Ru(0001), with a quarter layer of O in hcp hollows (2×2), band of the C-C stretch of CH bonded to two C and Ru (mixed with the bend of CH bonded to two C and two Ru; bend of CH bonded to two C and Ru; the 2nd highest in wavenumber of 3 such; one mode per cell) at the reacting site after the step RuCp2 → C10H9Ru* + H* (RuCp2 dissociates at a C-H bond of a ring), 1.0 nm² cell by r2SCAN+rVV10 (remark: not checked against measurements; the product may have lower forms) → surface-normal component of the infrared intensity per cell 0.0 km/mol
cleavage of the Al–As bond by HF in water for the AlCl2(H2O)-AsH2 cluster model of AlAs, 3 further explicit waters, etchant at 1 mol/L, direct path with no adduct by ωB97M-V/SMD//B3LYP-D4 (remark: this method missed its lab check; includes the metal's uptake of water; the metal may hold too few waters) → relative electronic energy of the pre-reactive complex (separated reactants set to zero) -53.3 kJ/mol, ΔE_TS1 for H transfer vs. separated reactants -39.8 kJ/mol, electronic energy of the intermediate relative to the separated reactants (with the bond whole and no new group other than water on the metal) -122.9 kJ/mol, electronic energy of the second transition state relative to the separated reactants (Al-F forms, Al-As breaks and 2 H transfers) -44.2 kJ/mol, electronic energy ΔE of the product complex referenced to the free reactants -153.8 kJ/mol
gaseous SrF, name: strontium monofluoride by binary-encounter-Bethe (BEB) theory on G0W0 levels//ωB97X-D3(BJ) (remark: this method missed its lab check) → maximum total electron ionization cross section σ_max 6.12 Å²
surface reaction SiHCl3_ad → SiCl3_ad + H_ad on Si-terminated NiSi2(111) in the presence of 8.7 coadsorbed Cl per nm², 1.15 nm² cell by rev-vdW-DF2 (remark: this method missed its lab check on clean surfaces' barriers; the barrier may be too high, as the path starts above the reactants' lowest state; the surface itself rearranges; the layer rearranges into a higher form than its reference, and a lower one may exist) → ETS relative to the gas-phase reactant 2.31 eV
Ta3N5 (Cmcm), interstitial F by DD-RSH-CAM (remark: a lower state may be missing; the guest may have taken a host atom's site; an unsure finite-size correction; this method missed its lab check) → (+5/+3) charge transition level above the VBM 0.83 eV, (+5/+3) charge transition level below the CBM 1.48 eV
amorphous Ga-Zn-O with Ga:Zn = 1:1, Ga atom (neighbours O at 1.83, 1.84, 1.88 and 1.95 Å; nearest metal Zn at 3.08 Å; 2.71 Å from the defect) at an O vacancy (charge +2; the missing O was bonded to 2 Ga and 1 Zn; nearest metals Ga at 1.9 Å, Zn at 2.0 Å, Ga at 2.7 Å, Ga at 3.3 Å and Zn at 3.4 Å) by LAK ΔSCF on r2SCAN geometries (remark: not checked against measurements; a learned potential made the glass; without the cell's charged background, about 0.2 eV higher per unit of positive charge) → core-electron binding energy shift ΔCEBE of Ga 2p from the Ga mean in the defect-free film 0.71 eV
lone O atom on free-standing graphene with a 90°-rotated C-C bond (Stone-Wales defect) by rev-vdW-DF2 on r2SCAN+rVV10 geometries (remark: barely checked against measurements) → binding energy at the most stable site (relative to the free atom, positive if bound) 3.72 eV, formation energy at the deepest site with ½ O2 as reference -0.66 eV, deepest-site energy referenced to an adatom on the defect-free sheet -1.54 eV
β-gallium(III) oxide (C2/m, no. 12), N atom occupying an O lattice site complexed with a vacant O site, on the O site with 3 Ga neighbours at a mean 1.91 Å and the O site with 4 Ga neighbours at a mean 2.01 Å, net spin 0 μB at charge +1 and 1 μB at charge 0, in a metastable form at charge +1 by HISS (remark: one charge is never the lowest (negative U); one vibration describes it poorly; from an extrapolated curve; such barriers missed their lab check, and real ones can be far lower) → classical activation energy for electron capture at charge +1, from the CC diagram 0.21 eV, Marcus activation energy for electron capture by the defect in charge state +1 0.12 eV
InSb (110) surface, otherwise clean, reaction AsH3(g) + CH3* → AsH2* + CH4(g) (exchange with a surface group; the molecule's H atom bonds to the surface group's C atom, and the rest of the molecule stays on the surface) at a surface In atom, a neighbouring Sb bears H, 1.80 nm² cell by ωB97M-V//r2SCAN+rVV10 (remark: not checked against measurements) → pre-reaction adsorption energy, negative when bound -0.63 eV, E(separated products) − E(separated reactants) -0.84 eV, reaction energy excluding product desorption (separated reactants to adsorbed products) -1.11 eV, energy cost of desorbing the gaseous product from the surface 0.27 eV
AlSb (F-43m), N on Sb's site at the intrinsic stacking fault on (111), charge 0 by HSE06 on r2SCAN geometries (VASP) (remark: not checked against measurements) → segregation energy at the site closest to the fault plane (negative = bound) -0.007 eV, segregation energy on the site near the fault that is lowest in r2SCAN but not in this method, negative if bound 0.006 eV
monoclinic hafnia, Lu atom occupying a Hf lattice site, charge +1, spin 1, about C1 symmetry, nucleus: O with 3 Hf at 2.05 to 2.17 Å, 3.86 Å from the atom with the most spin by DFT-HSE06 (remark: a lower, rearranged state exists) → p contribution to the site's PAW-sphere spin magnetisation 0.113 electrons
Ti(CH3)Cl2 adsorbate on the N/Ti-terminated TiN(100) facet by optB88-vdW//rev-vdW-DF2 (remark: the same calculation in rev-vdW-DF2 missed its lab check) → formation energy relative to Ti(s), CH4(g), HCl(g) and H2(g) -4.08 eV
(101) surface of α-cristobalite SiO2 with 4.9 Q³ silanols/nm², band of the Si-O stretch of OH bonded to Si (mixed with the bend of OH bonded to Si; motion of the slab's own bonds; 5 modes per cell) at the reacting site before the step Hf-O-H* + AlMe3 → Hf-O-AlMe2* + CH4 (earlier: HfCl4 binds at O-H and loses Cl as HCl, then H2O replaces the grafted group's Cl with OH, releasing HCl (three times)), 1.6 nm² cell by r2SCAN+rVV10 → average length of the stretching bonds 1.622 Å, interatomic force constant along the bond axis, from the Cartesian Hessian 27.3 eV/Å², relative contribution of the named vibration to the band 61 %
VN (P-6m2), dissolved Pt, rich limits set by the pure elements or spontaneous vacancies, ignoring other compounds by RPBE on r2SCAN geometries (remark: not checked against measurements) → equilibrium Ea for interstitial diffusion from the ground-state site, V-rich 8.29 eV, equilibrium Ea for interstitial diffusion from the ground-state site, N-rich 10.24 eV
gallium arsenide, Ga-on-As antisite defect, net spin 1 μB at charge -1 and 0 μB at charge -2 by HISS (remark: this method missed its lab check) → (-1/-2) charge transition level above the VBM 0.89 eV, (-1/-2) charge transition level below the CBM 0.82 eV
corundum (aluminum oxide), C atom occupying an O lattice site complexed with an Y atom occupying an Al lattice site, charge 0, spin 1, about C1 symmetry, nucleus: Al with 5 O at 1.85 to 2.03 Å and 1 C at 1.93 Å, 1.93 Å from the atom with the most spin by PBEsol on HSE06 geometries (remark: the isotropic part lacks core polarization) → ²⁷Al Fermi contact coupling A_iso -23.5 MHz, b(²⁷Al) = (A∥ − A_iso)/2 1.46 MHz
gallium nitride, Zn atom occupying a Ga lattice site complexed with a F interstitial defect, charge -1, spin 1/2, about Cs symmetry, nucleus: Ga with 4 N at 1.94 to 1.95 Å, 4.14 Å from the atom with the most spin, mean of 2 alike by DD-PBE0 on HSE06 geometries → e²qQ/h for ⁶⁹Ga 1.69 MHz, N↑ − N↓ in the atom's Voronoi cell 0.003 electrons
free-standing 2H-WS2 ML with Ru at one W site and an H atom adsorbed beside it by r2SCAN+rVV10 (remark: not checked against measurements) → E_bind (> 0 is attractive) for neutral defects 1.68 eV
zinc-blende GaP (F-43m), Rh on Ga's site, net spin 0 μB at charge +2 and 1 μB at charge +1 by DD-r2SCAN (remark: such barriers missed their lab check, and real ones can be far lower) → classical activation energy for hole capture at charge +1, from the CC diagram 0.00 eV, hole capture barrier from Marcus theory (initial charge state +1) 0.00 eV
β-yttrium fluoride, C atom occupying an Y lattice site by DFT-HSE06 (remark: an unsure finite-size correction; the host's gap may be too narrow; this method missed its lab check) → (-4/-5) charge transition level above the VBM 8.81 eV, (-4/-5) charge transition level below the CBM 1.42 eV
hafnium silicate (I4_1/amd, no. 141), B atom occupying a Si lattice site complexed with a N atom occupying an O lattice site, charge +3, spin 1/2, about C1 symmetry, nucleus: N with 1 O at 1.17 Å, part of the defect and with the most spin by DFT-HSE06 → p contribution to the site's PAW-sphere spin magnetisation 0.504 electrons
gaseous MoCl2Br, name: bromodichloromolybdenum by binary-encounter-Bethe (BEB) theory on G0W0 levels//ωB97X-D3(BJ) (remark: not checked against measurements) → total electron impact ionisation cross-section at 10 eV 0.104 Å², total electron impact ionisation cross-section at 12 eV 0.596 Å², total electron impact ionisation cross-section at 15 eV 3.02 Å², total electron impact ionisation cross-section at 20 eV 7.14 Å², total electron impact ionisation cross-section at 30 eV 12.1 Å², total electron impact ionisation cross-section at 50 eV 15.6 Å²
amorphous In-Ga-O with In:Ga = 1:2, O atom (bonded to 2 In and 2 Ga; 2.51 Å from the defect) at an O vacancy (charge +2; the missing O was bonded to 1 In and 2 Ga; nearest metals Ga at 2.1 Å, Ga at 2.2 Å, In at 2.9 Å, In at 3.3 Å and Ga at 3.4 Å) by HSE06 on r2SCAN geometries (remark: such values missed their lab check; a learned potential made the glass) → NQCC C_Q for ¹⁷O 1.64 MHz
amorphous In-Ga oxide (In:Ga = 1:1), O atom (bonded to 2 In and 1 Ga; 2.58 Å from the defect) at an O vacancy holding one H (charge -1; as H on metal; the missing O was bonded to 2 In and 1 Ga; nearest metals Ga at 1.5 Å, In at 1.8 Å, In at 2.3 Å, Ga at 3.0 Å and Ga at 3.3 Å) by DFT-r2SCAN (remark: such values missed their lab check; a learned potential made the glass; it may ionize in a larger cell; metals trap two of the electrons, and in HSE06 such forms are almost never as stable as charge +1; the sign means little, as η is near 1) → NQCC C_Q for ¹⁷O -6.11 MHz, electric field gradient asymmetry parameter 0.91
adsorbate-free Co (0001) facet, surface Co atom (bonded to 9 Co, and to C of the adsorbate; 0.1 Å above the adsorbate-free surface's top heavy atom; one of 3 alike) beside reacted CF2 (split into CF (on Co) and F (on Co)), coverage 1.19 per nm² by r2SCAN on r2SCAN+rVV10 geometries (remark: other products may be lower) → atoms-in-molecules (AIM) charge on Co in the ground state 0.09 e, QTAIM charge of Co in the presence of the core hole, including the hole's charge -0.02 e, local spin magnetic moment on Co in the ground state 1.52 μ_B, Co atomic spin moment (core-hole state) 0.23 μ_B
Ge(111), with one H on each top Ge atom, etch step (*Ge)SiI3 + I(g) → *Ge• + SiI4(g) (I• breaking the last Si-Ge back bond, from the Si side), 1.25 nm² cell by r2SCAN+rVV10 (remark: this method missed its lab check on barriers; a barrierless path may exist; semilocal DFT tends to lower or remove radicals' barriers) → energy barrier from the adsorbed state 0.56 eV, overall barrier height with desorption, max(Ej − Ei) for state j after state i 0.56 eV
bare Cu(111), surface Cu atom (bonded to 9 Cu, and to Br of the adsorbate; level with the adsorbate-free surface's top heavy atom; one of 9 alike) beside reacted SbBr3 (split into Sb (on Cu) and 3 × Br (on Cu)), coverage 1.14 per nm² by r2SCAN+rVV10 (remark: other products may be lower) → minimum bond distance r_min(Cu–Cu) 2.44 Å, largest bond length d(Cu–Cu) 2.56 Å, Cu(surface)-Br(adsorbate) bond distance 2.50 Å
silicon, substitutional Au complexed with substitutional S, charge 0, spin 1/2, about Cs symmetry, nucleus: Au with 3 Si at 2.35 to 2.38 Å and 1 S at 2.77 Å, part of the defect and with the most spin by DD-PBE0 on HSE06 geometries (remark: transition-metal guests' couplings missed their lab check; the orbital term is left out, and may be large) → ¹⁹⁷Au isotropic hyperfine coupling constant -33.3 MHz, ¹⁹⁷Au anisotropic hyperfine coupling b (A∥ = a + 2b) 19.2 MHz
gas-phase abstraction from the antimony complex Sb(N(CH3)2)3 by O, yielding Sb(CH3NCH2)(N(CH3)2)2 and OH by transition-state theory with Eckart tunneling on ωB97M-V//ωB97X-D3(BJ) (remark: in ωB97M-V at 300 °C it's limited by collisions, so only an upper bound; overstated, as the saddle lies below the reactants; the pair may be trapped as a complex) → log10(k∞/cm³ molecule⁻¹ s⁻¹) at 100 °C -9.2, log10(k∞/cm³ molecule⁻¹ s⁻¹) at 200 °C -9.2, log10(k∞/cm³ molecule⁻¹ s⁻¹) at 300 °C -9.2, log10(k∞/cm³ molecule⁻¹ s⁻¹) at 400 °C -9.1
amorphous 2:3:1 indium-gallium-zinc oxide, Ga atom (bonded to 4 O; 3.34 Å from the defect) at interstitial H (charge +1; as a hydroxyl; nearest metals Ga at 2.3 Å, Ga at 2.5 Å, Ga at 2.5 Å, Ga at 2.9 Å and Zn at 3.0 Å) by HSE06 on r2SCAN geometries (remark: such values missed their lab check; a learned potential made the glass; includes a lasting rearrangement of the glass) → gallium-71 quadrupolar coupling C_Q 12.9 MHz
cobalt disilicide (Fm-3m, no. 225), randomly distributed substitutional Zn on Co sites, 2.9 per 100 lattice sites, or 9% of the Co sites, atoms at rest, averaged over directions by r2SCAN + Kubo-Greenwood on PBEsol geometries (remark: the extrapolation to zero broadening is over 20% unsure) → residual resistivity ρ0 7.8 μΩ cm, ρ_res/c (c = defect concentration) 2.7 μΩ cm per % of sites
C on Si's site near the interface of nitrided SiO2 on the polar faces of 4H-SiC, 0.9 Å into the amorphous SiO2 from interface 2, the C face, (000-1), of 4H-SiC against nitrided SiO2, at a site bonded to 1 C + 3 O by DFT-HSE06 (remark: one site in one model; a metastable level; includes a wider rearrangement of the stack; not converged with the cell's size; its depth differs with its charge; this method missed its lab check) → Et − Ev (+2/+1), 4H-SiC 0.14 eV, ε(+2/+1) relative to the conduction band minimum of 4H-SiC, measured downward 2.99 eV, defect level (+2/+1) above EV of a-SiO2 2.42 eV, trap level (+2/+1) below EC of a-SiO2 5.05 eV